According to HSE, Ru3Zr5 (P4/mmm, No. 123) (-2.25% uniaxial strain along [110], other dimensions held) has a wavenumber of the lowest-lying optical phonon at the Brillouin zone centre (negative if imaginary) of 66.12 1/cm.

At the HSE level, MoSc2O6 (I-42m, No. 121) shows an average volume per atom of 12 Å^3/atom.